OFR2 run on NiV (P4/mmm) finished: volumetric mass density = 7.94 g/cm³, density of states at the Fermi level = 0.89 per eV per atom
r2SCAN meta-GGA run on Ni2CoO6 (Pnnm) finished: volumetric mass density = 5.90 g/cm³, energy relative to competing phases = 80 meV atom⁻¹, E_coh per atom = 4.34 eV atom⁻¹, density of states at the Fermi level = 0.27 per eV per atom